At the HSE06 on r2SCAN geometries level, an In atom (bonded to 4 O at 2.03 to 2.09 Å) in low-density non-crystalline InGaZnO4 (mass density 4.75 g/cm³) (sample 4, generated by quenching, no defect introduced) (remark: such values missed their lab check, which had only other elements; a learned potential made the glass) shows a quadrupole coupling C_Q of ¹¹⁵In of 180 MHz.